Simulation summary

crystal & system & functional & remark & result \\
\hline
2H-WSe2 (P63/mmc) with F on 6.25% of the Se sites (2.0×10²¹ cm⁻³) & bulk layered crystal, periodic array of neutral dopants, at the undoped r2SCAN+rVV10 lattice, site symmetry m, no spin-orbit coupling & TASK on r²SCAN+rVV10 geometries & not checked against measurements; another form is close in energy, and other methods may prefer it; one dopant per cell can't show mixed charge states & number of free carriers per dopant in the host's bands 0.00 \\
H interstitial near the amorphous HfO$_{2}$/amorphous SiO$_{2}$ interface & distance to interface 1 = 3.4 Å, in a-SiO$_{2}$, CN(O) = 1 at q = +1, CN(Si) = 1 at q = -1 & HSE06 hybrid DFT & one site in one model; a metastable level; this method missed its lab check; includes rebonding & vertical level above valence band of amorphous HfO2 (charge 0 to -1) 4.95 eV; relaxation energy after the vertical transition (charge 0 to -1) 2.89 eV; mass-weighted displacement ΔQ between the charge states (0/-1) 6.5 amu^½ Å \\